DFT results

| Compound | Symmetry | Method | Result | experiment |
|---|---|---|---|---|
| NaScMg2Hf2 | P-6m2 | r²SCAN+rVV10 | crystallographic density Dx 5.50 g/cm³; E_coh 3.59 eV/atom; total DOS at the Fermi energy 1.166 per eV per atom | - |
| Hf5 Te4 | I4/m, No. 87 | r²SCAN | crystallographic density Dx 10.69 g/cm³; energy relative to the most stable decomposition products 27 meV/atom; E_coh 5.26 eV/atom; total DOS at the Fermi energy 0.58 per eV per atom | - |
| Mg4CdO5 | I4/m | r²SCAN | crystallographic density Dx 4.73 g/cm³; energy relative to the most stable decomposition products 69 meV/atom; E_coh 4.77 eV/atom | - |
| Al3 Ge1 Pd3 Pt1 | R3, No. 146 | r²SCAN | crystallographic density Dx 9.50 g/cm³; energy relative to the most stable decomposition products 38 meV/atom; E_coh 4.90 eV/atom; total DOS at the Fermi energy 0.22 per eV per atom | - |
| Cs1 Sn1 Te2 | P4/nmm, No. 129 | r²SCAN+rVV10 | crystallographic density Dx 5.65 g/cm³; energy relative to the most stable decomposition products 258 meV/atom; E_coh 2.79 eV/atom; total DOS at the Fermi energy 0.59 per eV per atom | - |
| Ag1 Hf2 N1 | Cmcm, No. 63 | r²SCAN | crystallographic density Dx 12.70 g/cm³; energy relative to the most stable decomposition products 28 meV/atom; E_coh 6.10 eV/atom; total DOS at the Fermi energy 0.30 per eV per atom | - |
| Cu1 Ir2 La3 | Pnma, No. 62 | r²SCAN | crystallographic density Dx 9.74 g/cm³; energy relative to the most stable decomposition products 11 meV/atom; E_coh 5.61 eV/atom; total DOS at the Fermi energy 0.53 per eV per atom | - |
| ilmenite CdSnO3 | R-3 | r²SCAN | crystallographic density Dx 7.12 g/cm³; energy relative to the most stable decomposition products 0 meV/atom; E_coh 4.18 eV/atom | CdSnO3 (perovskite type, Pnma): density = 7.615 g/cm³ (X-ray cell volume) |
| Sn2Ta2O7 | P41212 | r²SCAN | crystallographic density Dx 7.73 g/cm³; E_coh 6.23 eV/atom | Sn2Ta2O7 (sukulaite, Fd-3m): density = 8.33 g/cm³ (synthetic) |
| MgSe | P63/mmc | r²SCAN+rVV10 | crystallographic density Dx 4.22 g/cm³; energy relative to the most stable decomposition products 6 meV/atom; E_coh 3.73 eV/atom | MgSe (phase not stated): density = 4.21 g/cm³, cohesive energy = 662 kJ/mol (heats of formation) |
| Ru15 Sb16 Sr8 | P-4m2, No. 115 | SCAN | crystallographic density Dx 7.82 g/cm³; total DOS at the Fermi energy 0.36 per eV per atom | - |
| In2 Ni3 Sb1 | P3m1, No. 156 | r²SCAN | crystallographic density Dx 8.54 g/cm³; E_coh 3.74 eV/atom; total DOS at the Fermi energy 0.438 per eV per atom | - |